Computed values

Zr₃Ti₄N₇ (#71) / PBEsol (remark: doubtful: it includes the strain energy of another functional's geometry) / E_f -2.12 eV per atom
matlockite-type BaFCl (#129), pressurized to 1.5 GPa / HSE06@PBE / calculated smallest valence-to-conduction band gap at the same k-point 6.821 eV